Task: estimate the DFT (PBEsol) result for rhombohedral NaAgC2N2 (R-3m, no. 166).
Answer: bulk modulus B 22 GPa

Q: What does rVV10 give for triclinic C12H12N2Te2 (P-1, no. 2)?
A: The directional harmonic mean hole mass ⟨1/m_h*⟩⁻¹ is 1.100 m_0.

Q: What does DFT (PBEsol) give for monoclinic Cd6SnS3Se4 (Cm, no. 8) (same cell size and shape as Pb6SnS3Se4)?
A: The average nearest-neighbour interatomic distance is 2.615 Å and the mean Cd-site bond distance (CN = 6) is 2.986 Å.

Q: What does HSE06+D3 give for C6H8B2O4 (P-1) (+2.4% biaxial strain in the (010) plane) (remark: doubtful)?
A: The directional harmonic mean hole mass ⟨1/m_h*⟩⁻¹ is 1.668 m_0.

Q: What does PET-MAD-S 1.6 (machine-learned potential) give for monoclinic Ge4SeTe3 (Pm, no. 6) (under an applied pressure of 2 GPa)?
A: The average volume per atom is 25.5 Å³ per atom.

Q: What does PBEsol+SOC give for trigonal NdAlSi2 (P-3m1, no. 164)?
A: The net magnetization is 0.84 Bohr magnetons per atom.

Q: What does DFT (r2SCAN) give for orthorhombic Au2CdGeTe4 (Pmm2, no. 25)?
A: The N(E) within ~0.4 eV of E_F is 0.297 states/eV per atom and the total energy with respect to the I-42m-ordered phase is 22.93 meV atom⁻¹.

Task: estimate the HSE03 result for bcc Li.
Answer: theoretical bandgap 0.00 eV
Experiment gives it a band gap of 0 eV (bcc, a metal, no gap).

Q: What does DFT (r2SCAN) give for hexagonal Y3InN2 (P63/mmc, no. 194) (under an applied pressure of 12 GPa)?
A: The N(E) within ~0.4 eV of E_F is 0.315 states/eV per atom.

Q: What does r²SCAN+D3(BJ) give for monoclinic Ti2PtS4Se2 (Cm, no. 8)?
A: The lattice constant a is 17.68 Å, the b is 3.504 Å, the cell parameter along the c axis is 5.818 Å, the ρ is 5.319 g cm⁻³, the average nearest-neighbour interatomic distance is 2.394 Å and the conventional unit cell angle β is 91.02 deg.

Task: estimate the DFT (PBEsol) result for cubic MgTaCo2 (Fm-3m, no. 225) (same cell size and shape as MgTaRu2).
Answer: bulk modulus B 107 GPa

Task: estimate the DFT (r2SCAN) result for rhombohedral Pb4SSe2Te (R3m, no. 160).
Answer: formation enthalpy -0.63 eV/atom

Task: estimate the evGW0@r²SCAN result for hexagonal BTe3O3F15 (P63/m, no. 176) ((0001) biaxial strain, ε_∥ = +3%, ε_⊥ = 0).
Answer: theoretical minimum vertical band gap 9.746 eV

Q: What does DFT (r2SCAN) give for YCu2BiO2Se2 (Cmm2) (P4mm order)?
A: The average volume per atom is 16.8 Å³ per atom.

Task: estimate the hybrid DFT (HSE06) result for U2TlSe6 (Immm) (+3.6% biaxial strain in the (001) plane).
Answer: theoretical bandgap 0.00 eV

Q: What does DFT (r2SCAN) give for Ta3Au3Zn3Al2Ga (P-1)?
A: The ρ is 12.67 g cm⁻³, the average nearest-neighbour interatomic distance is 2.746 Å, the lattice constant a is 5.775 Å, the b is 8.620 Å, the cell parameter along the c axis is 9.070 Å and the mean Ta-site bond distance (CN = 12) is 2.824 Å.